Simulation summary

At the optB86b-vdW on r2SCAN geometries level, rhodium diffusing by the vacancy mechanism in vanadium aluminum carbide in P6$_3$/mmc, No. 194 (occupying the Al lattice site, associated with a missing Al atom) (remark: not checked against measurements) shows a solute-vacancy binding energy (positive if they attract) of -0.08 eV.
According to RPBE on r2SCAN geometries, palladium diffusing by the vacancy mechanism in tantalum diboride in P6/mmm, No. 191 (occupying the Ta lattice site, associated with a missing Ta atom) (remark: not checked against measurements) has a solute-vacancy binding energy (positive if they attract) of 0.10 eV.
At the PBEsol on r2SCAN geometries level, potassium diffusing by the vacancy mechanism in Ti$_2$AlN in P6$_3$/mmc, No. 194 (occupying the Al lattice site, associated with a missing Al atom) (remark: not checked against measurements) shows a solute-vacancy binding energy (positive if they attract) of 0.71 eV.
At the RPBE on r2SCAN geometries level, zinc diffusing by the vacancy mechanism in zirconium disilicide in Cmcm, No. 63 (substitutional on the Si site, bound to V_Si, lattice parameters c < a < b) (remark: not checked against measurements) shows a solute-vacancy binding energy (positive if they attract) of -0.11 eV.
At the r²SCAN level, gallium diffusing by the vacancy mechanism in hafnium carbide in Fm$\bar{3}$m, No. 225 (occupying the Hf lattice site, associated with a missing Hf atom) (remark: not checked against measurements; a lower resting form isn't counted) shows a solute-vacancy binding energy (positive if they attract) of 1.68 eV.
According to r²SCAN, beryllium diffusing by the vacancy mechanism in OsAl in Pm$\bar{3}$m, No. 221 (occupying the Al lattice site, associated with a missing Al atom) (remark: not checked against measurements; in the lowest pair an atom of Os has filled the Al vacancy and left its own site empty) has a solute-vacancy binding energy (positive if they attract) of 0.08 eV.
According to r²SCAN, calcium diffusing by the vacancy mechanism in ruthenium aluminide in Pm$\bar{3}$m, No. 221 (occupying the Al lattice site, associated with a missing Al atom) (remark: not checked against measurements; the vacancy wasn't relaxed in its final electronic state; in the lowest pair an atom of Ru has filled the Al vacancy and left its own site empty) has a solute-vacancy binding energy (positive if they attract) of 0.69 eV.
At the r²SCAN level, molybdenum diffusing by the vacancy mechanism in titanium silicon carbide in P6$_3$/mmc, No. 194 (occupying the Si lattice site, associated with a missing Si atom) (remark: not checked against measurements) shows a solute-vacancy binding energy (positive if they attract) of -0.04 eV.
At the RPBE on r2SCAN geometries level, potassium diffusing by the vacancy mechanism in Mo$_3$Al in Pm$\bar{3}$n, No. 223 (occupying the Mo lattice site, associated with a missing Mo atom) (remark: not checked against measurements) shows a solute-vacancy binding energy (positive if they attract) of 2.63 eV.
According to RPBE on r2SCAN geometries, rhodium diffusing by the vacancy mechanism in tantalum carbide in Fm$\bar{3}$m, No. 225 (occupying the Ta lattice site, associated with a missing Ta atom) (remark: not checked against measurements) has a solute-vacancy binding energy (positive if they attract) of 0.33 eV.
According to r²SCAN, gallium diffusing by the vacancy mechanism in titanium diboride in P6/mmm, No. 191 (occupying the Ti lattice site, associated with a missing Ti atom) (remark: not checked against measurements; may not be converged with the cell's size) has a solute-vacancy binding energy (positive if they attract) of 0.19 eV.
According to optB86b-vdW on r2SCAN geometries, antimony diffusing by the vacancy mechanism in iridium oxide in P4$_2$/mnm, No. 136 (occupying the Ir lattice site, associated with a missing Ir atom) (remark: not checked against measurements; a structure wasn't relaxed in its final electronic state) has a solute-vacancy binding energy (positive if they attract) of 0.36 eV.
At the optB86b-vdW on r2SCAN geometries level, silver diffusing by the vacancy mechanism in iridium monosilicide in Pnma, No. 62 (Si-site species + V_Si pair, cell setting with b < a < c) (remark: not checked against measurements) shows a solute-vacancy binding energy (positive if they attract) of 0.47 eV.
According to PBEsol on r2SCAN geometries, yttrium diffusing by the vacancy mechanism in scandium trialuminide in Pm$\bar{3}$m, No. 221 (starting from Y_Al + V_Al, lowest-energy pair with Y moved to the Sc site) (remark: not checked against measurements; the host rearranges differently round the pair and the lone vacancy) has a solute-vacancy binding energy (positive if they attract) of 0.72 eV.
According to RPBE on r2SCAN geometries, gold diffusing by the vacancy mechanism in titanium disilicide in Cmcm, No. 63 (on the Si site, paired with a V_Si, axes a < c < b) (remark: not checked against measurements) has a solute-vacancy binding energy (positive if they attract) of -0.15 eV.
At the PBEsol on r2SCAN geometries level, silicon diffusing by the vacancy mechanism in ScAl in Pm$\bar{3}$m, No. 221 (starting from Si_Sc + V_Sc, lowest-energy pair with Si moved to the Al site) (remark: not checked against measurements; may not be converged with the cell's size; the host rearranges differently round the pair and the lone vacancy) shows a solute-vacancy binding energy (positive if they attract) of 0.53 eV.